Computed values

## amorphous SiO2 with 4.1 OH/nm², reaction Ru(PhEt)(Et-chd) → Ru(PhEt)* + Et-chd (Ru(PhEt)(Et-chd) = (1-ethyl-1,4-cyclohexadiene)(ethylbenzene)ruthenium) at a full inhibitor layer of (dimethylamino)trimethylsilane (bound by SiMe3(NMe2) + H* → SiC3H9* + C2H7N; 2.8 per nm²), 1.45 nm² cell
r2SCAN+rVV10 results
remark: not checked against measurements; a higher saddle may lie on the way; crowded by its periodic images; from a constrained structure, not a true saddle; one patch of a glass that a learned potential made; the constraint may raise the top; the slab has a lower form; the top is only rough
activation barrier from the adsorbed state: 4.10 eV

## H-terminated Si0.5Ge0.5(001)-(2×1), pseudomorphically strained to Si (−2.0%), reaction PH3(g) + H* → PH2* + H2(g) (exchange with a surface group; the two bonds swap partners) at a surface Si atom, 2.36 nm² cell
ωB97M-V//r2SCAN+rVV10 results
remark: not checked against measurements; one random arrangement of the alloy
activation energy from the adsorbed state: 2.59 eV
ΔETS with reactants at infinite separation as reference: 2.29 eV
barrier for the back reaction of the adsorbed products: 2.55 eV
maximum uphill energy along the full pathway through desorption, from any state to any later one: 2.59 eV